DFT results

We ran r2SCAN-D4/SMD//B3LYP-D4 with no outer waters and a literature proton hydration energy on the aqueous half-reaction [SnF(H2O)5]³⁺ + 2 e⁻ ⇌ [SnF(H2O)3]⁺ + 2 H2O (remark: the same calculation in ωB97M-V/SMD missed its lab check; the method's mean absolute error on like measurements is 0.26 V) and found that its standard reduction potential vs SHE is 1.01 V.

When the aqueous half-reaction [RuF4(H2O)2]⁻ + e⁻ ⇌ [RuF4(H2O)2]²⁻ is calculated with PBE0-D3(BJ)/SMD//B3LYP-D4 with no outer waters and a literature proton hydration energy (remark: the same calculation in ωB97M-V/SMD missed its lab check; the method's mean absolute error on like measurements is 0.38 V), the standard reduction potential vs SHE is -1.54 V.

When the aqueous half-reaction [Ce(OH)(H2O)7]³⁺ + e⁻ ⇌ [Ce(OH)(H2O)7]²⁺ is calculated with ωB97M-V/SMD//B3LYP-D4 with no outer waters and a literature proton hydration energy (remark: this method missed its lab check; the method's mean absolute error on like measurements is 0.49 V), the standard reduction potential vs SHE is 1.82 V.

When the aqueous half-reaction [Ir(NH3)4(H2O)2]⁴⁺ + e⁻ ⇌ [Ir(NH3)4(H2O)2]³⁺ is calculated with r2SCAN-D4/SMD//B3LYP-D4 with 12 explicit outer waters (remark: the method's mean absolute error on like measurements is 0.30 V), the standard reduction potential vs SHE is 2.92 V.

When the aqueous half-reaction [WO3(OH)]⁻ + 2 H2O + H⁺ + e⁻ ⇌ [WO(OH)4(H2O)]⁻ is calculated with ωB97M-V/C-PCM//B3LYP-D4 with no outer waters (remark: the same calculation in ωB97M-V/SMD missed its lab check), the standard reduction potential vs SHE is -0.54 V.

We ran r2SCAN-D4/SMD//B3LYP-D4 with 12 explicit outer waters on the aqueous half-reaction [Ru(H2PO4)(H2O)5]²⁺ + e⁻ ⇌ [Ru(H2PO4)(H2O)5]⁺ (ligand, in any protonation state: phosphate) (remark: the method's mean absolute error on like measurements is 0.30 V) and found that its standard reduction potential vs SHE is -0.46 V.

When the aqueous half-reaction [VOF2(HF)(H2O)2]⁺ + e⁻ ⇌ [VF3(OH)(H2O)2] is calculated with PBE0-D3(BJ)/SMD//B3LYP-D4 with no outer waters and a literature proton hydration energy (remark: the same calculation in ωB97M-V/SMD missed its lab check; the method's mean absolute error on like measurements is 0.38 V), the standard reduction potential vs SHE is 1.90 V.

When the aqueous half-reaction [FeCl3(H2O)3] + e⁻ ⇌ [FeCl3(H2O)2]⁻ + H2O is calculated with r2SCAN-D4/SMD//B3LYP-D4 with no outer waters and a literature proton hydration energy (remark: the same calculation in ωB97M-V/SMD missed its lab check; the method's mean absolute error on like measurements is 0.26 V), the standard reduction potential vs SHE is 0.13 V.

When the aqueous half-reaction [Ti(OH)3(H2O)3]⁺ + e⁻ ⇌ [Ti(OH)3(H2O)3] is calculated with LC-ωPBE-D3(BJ)/SMD//B3LYP-D4 with no outer waters and a literature proton hydration energy (remark: the same calculation in ωB97M-V/SMD missed its lab check; the method's mean absolute error on like measurements is 0.44 V), the standard reduction potential vs SHE is -0.57 V.

We ran ωB97M-V/SMD//B3LYP-D4 with 12 explicit outer waters on the aqueous half-reaction [SeO4]²⁻ + 2 H⁺ + 2 e⁻ ⇌ [SeO3]²⁻ + H2O (remark: the method's mean absolute error on like measurements is 0.19 V) and found that its standard reduction potential vs SHE is 0.71 V.

When the aqueous half-reaction [Co(HO2)(H2O2)(O2)(H2O)3] + e⁻ ⇌ [Co(HO2)3(H2O)3]⁻ (ligand, in any protonation state: peroxide) is calculated with LC-ωPBE-D3(BJ)/SMD//B3LYP-D4 with no outer waters and a literature proton hydration energy (remark: the same calculation in ωB97M-V/SMD missed its lab check; the method's mean absolute error on like measurements is 0.44 V; a ligand is largely a radical, so the oxidation state is only formal), the standard reduction potential vs SHE is 0.01 V.

When the aqueous half-reaction [NiCl3(H2O)3] + e⁻ ⇌ [NiCl3(H2O)3]⁻ is calculated with ωB97M-V/SMD//B3LYP-D4 with 12 explicit outer waters (remark: the method's mean absolute error on like measurements is 0.19 V; spin-contaminated), the standard reduction potential vs SHE is 2.42 V.